Co3Rh2Ir4 in C2/m by r2SCAN -> atomic volume 13.2 Å3/atom
MgPdAl intermetallic in Imma, #74 by r2SCAN -> atomic volume 16.5 Å3/atom
Mn3OF6 in P1, #1 by r2SCAN+U -> atomic volume 12.2 Å3/atom
CoCrI6 in C2/c by r2SCAN+U+rVV10 -> atomic volume 33.5 Å3/atom
potassium thallium uranium iodide KTl2UI6 in R3, #146 by r2SCAN+U -> atomic volume 49.0 Å3/atom
Ta2NiPt9 in P4/mmm by r2SCAN -> atomic volume 15.2 Å3/atom
LaMg3Co8 in R3m by r2SCAN -> atomic volume 14.4 Å3/atom
lithium cadmium tin bromide Li2CdSnBr6 in R3, #146 by r2SCAN+rVV10 -> atomic volume 26.9 Å3/atom
uranium technetium sulfide UTcS3 in Pnma, #62 by r2SCAN -> atomic volume 18.4 Å3/atom
manganese gallium chloride Mn3Ga2Cl8 in C2/m, #12 by r2SCAN+U+rVV10 -> atomic volume 25.8 Å3/atom
Ca4Pt intermetallic in Cmce, #64 by r2SCAN+rVV10 -> atomic volume 36.2 Å3/atom
thallium cadmium cobalt bromide TlCdCo2Br8 in P-1, #2 by r2SCAN+U+rVV10 -> atomic volume 29.4 Å3/atom